Calculated properties

[r²SCAN] NpKN2 (space group C2/m), at a temperature of 300 K: a-axis lattice thermal conductivity of a single 100 nm grain = 10 W/mK, single-grain lattice thermal conductivity κl (b axis, 100 nm grain) = 6.8 W/mK, single-grain lattice thermal conductivity κl (c axis, 100 nm grain) = 2.8 W/mK
[r2SCAN+rVV10] Pd3Cs2Te4 (space group Fmmm), at a temperature of 300 K: a-axis lattice thermal conductivity of a single 100 nm grain = 1.1 W/mK, single-grain lattice thermal conductivity κl (b axis, 100 nm grain) = 1.0 W/mK, single-grain lattice thermal conductivity κl (c axis, 100 nm grain) = 0.28 W/mK
[r2SCAN+rVV10] TaBa2As3 (space group Cmcm), at a temperature of 300 K (remark: metallic, and in good metals electrons carry most of the heat; the lattice part leaves out scattering by electrons, so may be too high): a-axis lattice thermal conductivity of a single 100 nm grain = 1.5 W/mK, single-grain lattice thermal conductivity κl (b axis, 100 nm grain) = 1.5 W/mK, single-grain lattice thermal conductivity κl (c axis, 100 nm grain) = 2.6 W/mK
[r²SCAN] chondrodite Mg5Si2O8F2, at a temperature of 600 K: a-axis lattice thermal conductivity of a single 100 nm grain = 3.6 W/mK, single-grain lattice thermal conductivity κl (b axis, 100 nm grain) = 4.7 W/mK, single-grain lattice thermal conductivity κl (c axis, 100 nm grain) = 3.5 W/mK
[r²SCAN] Ba6Re2ON6 (space group R-3), at 300 K (remark: metallic, and in good metals electrons carry most of the heat; the lattice part leaves out scattering by electrons, so may be too high): a-axis lattice thermal conductivity of a single 100 nm grain = 1.3 W/mK, single-grain lattice thermal conductivity κl (b axis, 100 nm grain) = 1.3 W/mK, single-grain lattice thermal conductivity κl (c axis, 100 nm grain) = 0.91 W/mK
[r2SCAN+rVV10] SnGd2I2 (space group P-3m1), at a temperature of 300 K: a-axis lattice thermal conductivity of a single 100 nm grain = 3.5 W/mK, single-grain lattice thermal conductivity κl (b axis, 100 nm grain) = 3.5 W/mK, single-grain lattice thermal conductivity κl (c axis, 100 nm grain) = 0.41 W/mK
[r2SCAN+U] BaMnP2O8 (space group P-3), at a temperature of 300 K: a-axis lattice thermal conductivity of a single 100 nm grain = 4.2 W/mK, single-grain lattice thermal conductivity κl (b axis, 100 nm grain) = 4.2 W/mK, single-grain lattice thermal conductivity κl (c axis, 100 nm grain) = 1.5 W/mK
[r²SCAN] CdLi2SiO4 (space group Pnma), at a temperature of 600 K: a-axis lattice thermal conductivity of a single 100 nm grain = 1.7 W/mK, single-grain lattice thermal conductivity κl (b axis, 100 nm grain) = 3.2 W/mK, single-grain lattice thermal conductivity κl (c axis, 100 nm grain) = 2.2 W/mK
[r2SCAN+rVV10] BaLiSb (space group P63/mmc), at a temperature of 600 K: a-axis lattice thermal conductivity of a single 100 nm grain = 1.4 W/mK, single-grain lattice thermal conductivity κl (b axis, 100 nm grain) = 1.4 W/mK, single-grain lattice thermal conductivity κl (c axis, 100 nm grain) = 1.2 W/mK
[r2SCAN+U] MgMnVP2O8F2 (space group P-1), at a temperature of 300 K: a-axis lattice thermal conductivity of a single 100 nm grain = 3.9 W/mK, single-grain lattice thermal conductivity κl (b axis, 100 nm grain) = 6.1 W/mK, single-grain lattice thermal conductivity κl (c axis, 100 nm grain) = 4.4 W/mK
[r²SCAN] MgCuP4O12 (space group C2/c), at a temperature of 600 K: a-axis lattice thermal conductivity of a single 100 nm grain = 1.3 W/mK, single-grain lattice thermal conductivity κl (b axis, 100 nm grain) = 1.4 W/mK, single-grain lattice thermal conductivity κl (c axis, 100 nm grain) = 1.4 W/mK
[r2SCAN+rVV10] BiZnBa2P (space group P21/m), at a temperature of 300 K: a-axis lattice thermal conductivity of a single 100 nm grain = 0.69 W/mK, single-grain lattice thermal conductivity κl (b axis, 100 nm grain) = 1.9 W/mK, single-grain lattice thermal conductivity κl (c axis, 100 nm grain) = 0.74 W/mK
[r²SCAN] Ca4SrS5 (space group C2/m), at a temperature of 600 K: a-axis lattice thermal conductivity of a single 100 nm grain = 3.0 W/mK, single-grain lattice thermal conductivity κl (b axis, 100 nm grain) = 3.9 W/mK, single-grain lattice thermal conductivity κl (c axis, 100 nm grain) = 2.8 W/mK
[r²SCAN] Ba7GeB6O18 (space group R-3), at a temperature of 600 K: a-axis lattice thermal conductivity of a single 100 nm grain = 0.79 W/mK, single-grain lattice thermal conductivity κl (b axis, 100 nm grain) = 0.79 W/mK, single-grain lattice thermal conductivity κl (c axis, 100 nm grain) = 0.85 W/mK
[r2SCAN+U] MoZrScO6 (space group P42nm), at a temperature of 300 K: a-axis lattice thermal conductivity of a single 100 nm grain = 4.7 W/mK, single-grain lattice thermal conductivity κl (b axis, 100 nm grain) = 4.7 W/mK, single-grain lattice thermal conductivity κl (c axis, 100 nm grain) = 4.1 W/mK
[r²SCAN] CaSbAsO6 (space group P-31c), at a temperature of 300 K: a-axis lattice thermal conductivity of a single 100 nm grain = 9.4 W/mK, single-grain lattice thermal conductivity κl (b axis, 100 nm grain) = 9.4 W/mK, single-grain lattice thermal conductivity κl (c axis, 100 nm grain) = 3.6 W/mK
[r2SCAN+U] SrMn3P4O14 (space group P21/c), at a temperature of 600 K: a-axis lattice thermal conductivity of a single 100 nm grain = 1.5 W/mK, single-grain lattice thermal conductivity κl (b axis, 100 nm grain) = 1.3 W/mK, single-grain lattice thermal conductivity κl (c axis, 100 nm grain) = 1.5 W/mK
[r2SCAN+U] NiFe2P3O12 (space group R-3c), at a temperature of 300 K (remark: metallic, and in good metals electrons carry most of the heat; the lattice part leaves out scattering by electrons, so may be too high): a-axis lattice thermal conductivity of a single 100 nm grain = 1.9 W/mK, single-grain lattice thermal conductivity κl (b axis, 100 nm grain) = 1.9 W/mK, single-grain lattice thermal conductivity κl (c axis, 100 nm grain) = 1.9 W/mK
[r²SCAN] SnNi2Ti2Sb (space group I-42d), at a temperature of 300 K (remark: metallic, and in good metals electrons carry most of the heat; the lattice part leaves out scattering by electrons, so may be too high): a-axis lattice thermal conductivity of a single 100 nm grain = 7.1 W/mK, single-grain lattice thermal conductivity κl (b axis, 100 nm grain) = 7.1 W/mK, single-grain lattice thermal conductivity κl (c axis, 100 nm grain) = 6.8 W/mK
[r2SCAN+rVV10] Bi2Mg2Ba (space group P-3m1), at a temperature of 600 K: a-axis lattice thermal conductivity of a single 100 nm grain = 2.4 W/mK, single-grain lattice thermal conductivity κl (b axis, 100 nm grain) = 2.4 W/mK, single-grain lattice thermal conductivity κl (c axis, 100 nm grain) = 2.2 W/mK
[r²SCAN] iridium trifluoride (space group R-3c), at a temperature of 600 K: a-axis lattice thermal conductivity of a single 100 nm grain = 7.4 W/mK, single-grain lattice thermal conductivity κl (b axis, 100 nm grain) = 7.4 W/mK, single-grain lattice thermal conductivity κl (c axis, 100 nm grain) = 11 W/mK
[r2SCAN+rVV10] Mg2Te3 (space group C2/c), at a temperature of 300 K: a-axis lattice thermal conductivity of a single 100 nm grain = 0.76 W/mK, single-grain lattice thermal conductivity κl (b axis, 100 nm grain) = 0.97 W/mK, single-grain lattice thermal conductivity κl (c axis, 100 nm grain) = 1.5 W/mK
[r2SCAN+U] CrAgOF4 (space group P-1), at a temperature of 300 K (remark: metallic, and in good metals electrons carry most of the heat; the lattice part leaves out scattering by electrons, so may be too high): a-axis lattice thermal conductivity of a single 100 nm grain = 3.9 W/mK, single-grain lattice thermal conductivity κl (b axis, 100 nm grain) = 2.0 W/mK, single-grain lattice thermal conductivity κl (c axis, 100 nm grain) = 3.0 W/mK
[r2SCAN+U] MnGdGe2O7 (space group Cmme), at a temperature of 600 K: a-axis lattice thermal conductivity of a single 100 nm grain = 2.6 W/mK, single-grain lattice thermal conductivity κl (b axis, 100 nm grain) = 2.5 W/mK, single-grain lattice thermal conductivity κl (c axis, 100 nm grain) = 3.4 W/mK